compound  space group  case  functional  calculated direct band gap [eV]
In1 Sc1 Se3 Zn1  #11  (010) surface plane, 5.8 Å slab  HSEsol  1.965
Ca1 Na1 P1  #216  -  sX-LDA  2.231
SrGaAlSe4  P4/nbm  -  HSE12  3.363
Br1 Rh1 Te1  #11  2D sheet, 1 layer thick  HSE12s  1.707
MgZnSe2  Pmc21  (010) surface, 14.2 Å film  WC  1.987
CsCdAs  -  (100) film, about 9 Å thick (on the ordered crystal's own axes)  hybrid DFT (HSE06)  1.053
monoclinic ScOF  P21/c  (010) surface, 7.7 Å film  DFT-PBEsol  2.712
Cd1 Na1 O2 Rb1  -  slab cut parallel to the (001) plane, thickness ≈ 7 Å, indices referred to the ordered cell, Tl substituted for the outermost Rb  hybrid DFT (HSE06)  2.849